Relaxed structures from a DFT study of an ordered monolayer of C6H6O (R-OH → RO* + ½ H2, R = phenyl) on bare RuAl(110)

They can include metastable forms, forms that only their symmetry keeps from distorting, and reference structures, such as a clean host or a free molecule. Many lattices were held, and may come from another functional. Learned potentials proposed many of the starting structures, and made any amorphous part.

A slab (16 Al, 12 C, 10 H, 2 O and 16 Ru atoms), relaxed in rev-vdW-DF2 with the first 16 atoms held:
56
Lattice="2.9768 8.4196 0 -5.9535 0 0 0 0 30" pbc="T T F"
Al -4.465 0 1
Al -1.488 0 1
Ru -2.977 2.105 1
Ru 0 2.105 1
Al -1.488 4.21 1
Al 1.488 4.21 1
Ru -2.977 6.315 1
Ru 0 6.315 1
Ru -2.977 0 3.105
Ru 0 0 3.105
Al -4.465 2.105 3.105
Al -1.488 2.105 3.105
Ru -2.977 4.21 3.105
Ru 0 4.21 3.105
Al -1.488 6.315 3.105
Al 1.488 6.315 3.105
Al -4.424 0.007 5.196
Ru -2.957 2.133 5.248
Ru -0.012 2.087 5.197
Al -1.481 4.218 5.211
Al 1.456 4.22 5.221
Ru -2.97 6.319 5.224
Ru -0.024 6.315 5.225
Al 1.466 8.418 5.231
Al -4.496 2.139 7.187
Ru -2.879 8.402 7.239
Al -1.443 2.069 7.349
Al 1.48 6.34 7.254
Ru -0.003 4.199 7.408
Ru -2.99 4.268 7.384
Al -1.438 6.233 7.379
Ru 0 8.415 7.374
O -1.626 7.33 8.908
O -2.292 1.546 9.005
C -3.221 2.522 9.276
C -4.578 2.145 9.401
C -3.869 4.885 9.425
C 0.333 3.136 9.501
C -2.83 3.9 9.488
C 0.668 4.516 9.487
H -4.798 1.117 9.666
H -3.618 5.877 9.809
H -0.599 2.786 9.938
H -1.877 4.147 9.949
H -0.014 5.215 9.974
H 2.114 8.182 10.006
C -1.817 7.469 10.262
C -3.058 7.927 10.734
H 0.223 6.996 10.79
C -0.768 7.253 11.164
C 2.697 8.115 12.101
H -1.242 0.076 12.451
C -0.989 7.418 12.533
C -2.231 7.843 13.01
H -0.171 7.227 13.231
H -2.389 7.988 14.081

A slab (16 Al, 12 C, 10 H, 2 O and 16 Ru atoms), relaxed in rev-vdW-DF2 with the first 16 atoms held:
56
Lattice="-5.9535 4.2098 0 -5.9535 -4.2098 0 0 0 30" pbc="T T F"
Ru -5.954 -2.105 1
Ru -2.977 -2.105 1
Al -10.419 0 1
Al -7.442 0 1
Al -4.465 0 1
Al -1.488 0 1
Ru -5.954 2.105 1
Ru -2.977 2.105 1
Al -7.442 -2.105 3.105
Al -4.465 -2.105 3.105
Ru -8.93 0 3.105
Ru -5.954 0 3.105
Ru -2.977 0 3.105
Ru 0 0 3.105
Al -7.442 2.105 3.105
Al -4.465 2.105 3.105
Ru -5.964 -2.103 5.244
Al -10.424 0.005 5.207
Al -7.452 0.003 5.217
Al -4.471 0.005 5.207
Al -1.497 0.004 5.218
Ru -8.92 2.097 5.194
Ru -5.964 2.108 5.243
Ru -2.967 2.096 5.194
Al -7.487 -2.162 7.326
Al -4.425 -2.162 7.256
Ru -5.965 -0.037 7.3
Al -7.487 2.048 7.326
Al -4.425 2.048 7.256
Ru -5.965 4.172 7.303
Ru -8.931 -0.01 7.378
Ru -2.978 -0.01 7.377
O -6.533 -1.572 8.858
O -6.533 2.637 8.858
H -9.114 -0.712 9.114
H -3.158 -0.716 9.113
C -8.28 -0.069 9.612
C -2.326 -0.07 9.61
C -6.972 -0.618 9.733
C -1.018 -0.616 9.73
H -9.73 1.248 10.515
H -3.78 1.244 10.513
C -8.714 0.852 10.586
C -2.763 0.851 10.584
H -5.133 -0.657 10.843
C -6.13 -0.215 10.777
H -5.13 3.562 10.837
C -6.127 4.002 10.771
C -7.872 1.245 11.625
C -1.92 1.249 11.62
C -6.581 -3.494 11.711
C -6.581 0.71 11.717
H -8.219 -2.228 12.354
H -8.217 1.977 12.36
H -5.918 -3.184 12.524
H -5.918 1.016 12.531

A slab (16 Al, 12 C, 10 H, 2 O and 16 Ru atoms), relaxed in rev-vdW-DF2 with the first 16 atoms held:
56
Lattice="2.9768 8.4196 0 -5.9535 0 0 0 0 30" pbc="T T F"
Al -4.465 0 1
Al -1.488 0 1
Ru -2.977 2.105 1
Ru 0 2.105 1
Al -1.488 4.21 1
Al 1.488 4.21 1
Ru -2.977 6.315 1
Ru 0 6.315 1
Ru -2.977 0 3.105
Ru 0 0 3.105
Al -4.465 2.105 3.105
Al -1.488 2.105 3.105
Ru -2.977 4.21 3.105
Ru 0 4.21 3.105
Al -1.488 6.315 3.105
Al 1.488 6.315 3.105
Ru -0.008 2.08 5.215
Al -1.475 4.214 5.215
Al 1.458 4.2 5.235
Ru -2.974 6.308 5.191
Ru -0.007 6.317 5.179
Al -1.485 8.411 5.245
Al 1.498 8.409 5.235
Ru -2.965 2.111 5.266
Al -4.52 2.1 7.226
Al -1.442 6.344 7.24
Al 1.476 6.305 7.193
Al -1.42 2.151 7.331
Ru 0.049 8.404 7.329
Ru -2.967 4.32 7.385
Ru 0.016 4.256 7.435
Ru 2.936 8.334 7.45
O -2.214 1.659 8.946
C -3.137 2.606 9.26
C -4.478 2.189 9.414
H 0.319 7.319 9.415
C 0.421 3.168 9.538
C -2.754 3.977 9.497
C 0.743 4.55 9.522
C -3.802 4.945 9.456
O 2.849 8.211 9.484
H -4.675 1.143 9.66
H -3.553 5.956 9.788
H -1.784 4.229 9.917
H -0.511 2.805 9.968
H 0.062 5.257 10.003
C 0.66 7.7 10.396
C 1.964 8.223 10.497
H -1.217 7.284 11.356
C -0.21 7.693 11.479
C -0.62 0.346 11.742
H -5.573 0.774 11.838
C 0.194 8.222 12.709
C -1.499 0.345 12.824
H -0.486 8.215 13.564
H -1.174 0.777 13.774

A slab (16 Al, 12 C, 10 H, 2 O and 16 Ru atoms), relaxed in rev-vdW-DF2 with the first 16 atoms held:
56
Lattice="5.9535 0 0 0 8.4196 0 0 0 30" pbc="T T F"
Al 1.488 0 1
Al 4.465 0 1
Ru 0 2.105 1
Ru 2.977 2.105 1
Al 1.488 4.21 1
Al 4.465 4.21 1
Ru 0 6.315 1
Ru 2.977 6.315 1
Ru 0 0 3.105
Ru 2.977 0 3.105
Al 1.488 2.105 3.105
Al 4.465 2.105 3.105
Ru 0 4.21 3.105
Ru 2.977 4.21 3.105
Al 1.488 6.315 3.105
Al 4.465 6.315 3.105
Al 1.498 0.004 5.215
Al 4.498 0.01 5.235
Ru 2.995 2.091 5.234
Ru 5.942 2.099 5.239
Al 1.463 4.197 5.226
Al 4.456 4.199 5.224
Ru 2.997 6.31 5.188
Ru 5.927 6.318 5.219
Al 1.518 6.284 7.119
Al 1.457 2.19 7.257
Ru 5.818 4.225 7.346
Ru 2.951 4.257 7.347
Al 4.434 6.417 7.325
Ru 2.978 0.029 7.374
Al 4.468 1.994 7.354
Ru 0.119 0.025 7.469
O 4.412 3.174 8.822
O 5.366 5.763 8.881
C 0.39 6.714 9.091
C 1.781 6.203 9.221
C 2.796 7.247 9.371
C 2.448 0.206 9.474
C 1.035 0.598 9.503
C 0.016 8.021 9.565
H 1.899 5.293 9.822
H 3.722 6.9 9.825
H 0.793 1.57 9.944
H 3.16 0.867 9.979
H 5.023 8.209 10.07
C 4.425 3.304 10.195
H 0.529 3.887 10.255
H 2.333 2.856 10.393
C 3.251 3.1 10.927
C 5.598 3.677 10.856
C 5.597 3.83 12.242
C 3.272 3.204 12.318
H 0.553 4.167 12.742
H 2.362 2.994 12.883
C 4.441 3.577 12.984
H 4.447 3.683 14.07

A slab (20 Al, 12 C, 10 H, 2 O and 20 Ru atoms), relaxed in rev-vdW-DF2 with the first 20 atoms held:
64
Lattice="2.9768 8.4196 0 -5.9535 4.2098 0 0 0 30" pbc="T T F"
Ru -2.977 2.105 1
Ru 0 2.105 1
Al -4.465 4.21 1
Al -1.488 4.21 1
Al 1.488 4.21 1
Ru -2.977 6.315 1
Ru 0 6.315 1
Al -1.488 8.42 1
Al 1.488 8.42 1
Ru -2.977 10.524 1
Ru 0 0 3.105
Al -1.488 2.105 3.105
Ru -2.977 4.21 3.105
Ru 0 4.21 3.105
Al -4.465 6.315 3.105
Al -1.488 6.315 3.105
Al 1.488 6.315 3.105
Ru -2.977 8.42 3.105
Ru 0 8.42 3.105
Al -1.488 10.524 3.105
Al 1.488 8.414 5.148
Ru -2.97 2.105 5.209
Al -4.447 4.202 5.189
Al -1.499 4.217 5.243
Ru -3.019 6.303 5.246
Ru 0.018 6.295 5.184
Al -1.509 8.415 5.195
Ru -2.964 10.517 5.228
Ru -0.002 2.12 5.256
Al 1.479 4.208 5.28
Al -1.461 6.384 7.116
Ru -0.038 0.098 7.219
Ru 0.058 8.452 7.246
Al -1.503 2.164 7.289
Al 1.522 6.322 7.275
Al -1.501 10.499 7.313
Al -4.5 6.397 7.441
Ru -2.947 8.395 7.369
Ru -3.071 4.17 7.471
Ru -0.085 4.317 7.53
O -2.984 10.373 8.691
O -3.366 6.789 9.014
C -2.591 5.638 9.141
C -1.104 5.761 9.259
C -2.39 3.244 9.469
C -0.903 3.344 9.518
H -0.727 6.758 9.534
C -3.211 4.418 9.58
C -0.3 4.627 9.653
H -2.818 2.304 9.835
H -0.368 2.484 9.934
H -4.199 4.412 10.048
H 1.936 8.179 9.977
C -3.038 10.474 10.076
H 0.629 4.766 10.211
H -2.104 8.563 10.399
C 2.332 7.401 10.645
C -2.516 9.455 10.876
C 2.274 7.517 12.034
C -2.574 9.589 12.266
H 1.818 8.404 12.482
C -3.153 10.719 12.848
H -2.17 8.794 12.897
H -3.197 10.814 13.935

A slab (20 Al, 12 C, 10 H, 2 O and 20 Ru atoms), relaxed in rev-vdW-DF2 with the first 20 atoms held:
64
Lattice="2.9768 8.4196 0 -5.9535 4.2098 0 0 0 30" pbc="T T F"
Ru -2.977 2.105 1
Ru 0 2.105 1
Al -4.465 4.21 1
Al -1.488 4.21 1
Al 1.488 4.21 1
Ru -2.977 6.315 1
Ru 0 6.315 1
Al -1.488 8.42 1
Al 1.488 8.42 1
Ru -2.977 10.524 1
Ru 0 0 3.105
Al -1.488 2.105 3.105
Ru -2.977 4.21 3.105
Ru 0 4.21 3.105
Al -4.465 6.315 3.105
Al -1.488 6.315 3.105
Al 1.488 6.315 3.105
Ru -2.977 8.42 3.105
Ru 0 8.42 3.105
Al -1.488 10.524 3.105
Ru 0.019 2.113 5.233
Al -4.45 4.206 5.204
Al -1.485 4.198 5.242
Al 1.489 4.214 5.216
Ru 0.007 6.311 5.189
Al -1.505 8.424 5.196
Al 1.482 8.432 5.178
Ru -2.973 10.526 5.237
Ru -0.004 10.521 5.204
Ru -2.995 6.311 5.258
Ru -0.029 0.063 7.237
Al -1.441 6.282 7.202
Al -1.496 2.088 7.274
Al 1.461 6.321 7.298
Ru -2.991 8.411 7.309
Ru -0.038 8.444 7.283
Al -1.516 10.533 7.338
Ru -2.976 4.13 7.438
Ru 0.013 4.189 7.402
Al -4.451 6.291 7.45
O -3.016 10.752 8.687
O -3.46 7.046 9.049
C -2.535 6.096 9.367
C -1.148 6.378 9.434
C -2.101 3.669 9.524
C -0.656 3.933 9.525
C -3.033 4.749 9.546
C -0.191 5.277 9.522
H -0.813 7.416 9.585
H -2.427 2.708 9.938
H 2.147 8.702 9.928
H 0.002 3.175 9.962
H -4.027 4.634 9.987
H 0.791 5.486 9.954
C -3.005 10.922 10.07
H -2.244 8.942 10.442
C 2.498 7.919 10.614
C -2.55 9.889 10.892
C 2.51 8.092 11.999
C -2.532 10.08 12.275
H -0.818 0.615 12.426
C -2.976 11.282 12.833
H -2.175 9.275 12.921
H -2.96 11.423 13.915

A slab (20 Al, 12 C, 10 H, 2 O and 20 Ru atoms), relaxed in rev-vdW-DF2 with the first 20 atoms held:
64
Lattice="2.9768 8.4196 0 -5.9535 4.2098 0 0 0 30" pbc="T T F"
Ru -2.977 2.105 1
Ru 0 2.105 1
Al -4.465 4.21 1
Al -1.488 4.21 1
Al 1.488 4.21 1
Ru -2.977 6.315 1
Ru 0 6.315 1
Al -1.488 8.42 1
Al 1.488 8.42 1
Ru -2.977 10.524 1
Ru 0 0 3.105
Al -1.488 2.105 3.105
Ru -2.977 4.21 3.105
Ru 0 4.21 3.105
Al -4.465 6.315 3.105
Al -1.488 6.315 3.105
Al 1.488 6.315 3.105
Ru -2.977 8.42 3.105
Ru 0 8.42 3.105
Al -1.488 10.524 3.105
Ru -0.016 2.129 5.204
Al -4.462 4.231 5.215
Al 1.491 4.216 5.22
Ru -2.985 6.328 5.2
Ru 0.013 6.303 5.168
Al -1.475 8.428 5.23
Al 1.481 8.442 5.21
Ru -2.949 10.525 5.22
Ru -3 2.13 5.25
Al -1.509 4.201 5.282
Al -1.455 6.289 7.136
Al 1.503 6.27 7.224
Al -1.507 2.07 7.287
Ru -5.912 4.246 7.287
Al -4.498 6.344 7.254
Al -1.45 10.404 7.332
Ru 0.001 4.188 7.427
Ru -2.976 8.406 7.371
Ru 0 8.356 7.367
Ru -2.966 4.305 7.636
O -1.82 11.494 8.793
C -0.69 6.814 9.183
C 0.124 5.582 9.332
C -2.115 6.758 9.429
O -2.861 7.839 9.417
H -0.199 7.798 9.42
C -0.509 4.319 9.547
C -1.969 4.249 9.615
C -2.758 5.452 9.578
H 1.141 5.708 9.726
H -0.501 0.432 10.037
H -2.388 3.383 10.141
H 0.071 3.541 10.054
H -3.745 5.472 10.055
C -2.112 11.403 10.135
H -0.825 9.704 10.462
C -3.017 12.312 10.695
C -1.512 10.416 10.925
C 2.625 8.015 12.051
C -1.835 10.338 12.28
H 1.916 8.724 12.487
C -2.74 11.238 12.848
H -1.381 9.557 12.894
H -2.988 11.17 13.909

A slab (20 Al, 12 C, 10 H, 2 O and 20 Ru atoms), relaxed in rev-vdW-DF2 with the first 20 atoms held:
64
Lattice="2.9768 8.4196 0 -5.9535 4.2098 0 0 0 30" pbc="T T F"
Ru -2.977 2.105 1
Ru 0 2.105 1
Al -4.465 4.21 1
Al -1.488 4.21 1
Al 1.488 4.21 1
Ru -2.977 6.315 1
Ru 0 6.315 1
Al -1.488 8.42 1
Al 1.488 8.42 1
Ru -2.977 10.524 1
Ru 0 0 3.105
Al -1.488 2.105 3.105
Ru -2.977 4.21 3.105
Ru 0 4.21 3.105
Al -4.465 6.315 3.105
Al -1.488 6.315 3.105
Al 1.488 6.315 3.105
Ru -2.977 8.42 3.105
Ru 0 8.42 3.105
Al -1.488 10.524 3.105
Ru -2.987 2.138 5.225
Ru -0.017 2.097 5.208
Al -4.445 4.22 5.22
Al -1.48 4.21 5.249
Al 1.453 4.19 5.202
Ru -2.984 6.316 5.187
Ru 0.044 6.299 5.22
Al -1.448 8.436 5.175
Al 1.462 8.438 5.213
Ru -2.991 10.517 5.278
Al -1.486 6.312 7.106
Al -4.475 6.282 7.236
Ru -2.941 8.405 7.207
Ru -0.01 0.023 7.254
Al -1.508 2.087 7.256
Al -1.421 10.556 7.337
Ru -0.041 8.43 7.352
Ru 0.06 4.146 7.49
Al 1.471 6.329 7.508
Ru -2.915 4.281 7.568
O -2.853 10.75 8.697
O 0.294 6.815 9.011
C -0.449 5.643 9.151
C -1.939 5.728 9.265
C -0.572 3.248 9.495
H -2.34 6.718 9.529
C -2.054 3.31 9.557
C 0.211 4.447 9.596
C -2.697 4.573 9.688
H -0.116 2.318 9.851
H -2.564 2.435 9.97
H 1.201 4.483 10.059
C -2.704 10.834 10.078
H -3.63 4.685 10.244
H 2.141 8.458 10.204
H -1.579 8.996 10.174
C -1.995 9.832 10.747
C 2.707 7.709 10.767
C -1.817 9.933 12.129
C -3.065 12.005 12.149
H 2.465 8.641 12.695
H -1.257 9.156 12.655
C -2.348 11.017 12.832
H -2.207 11.092 13.912
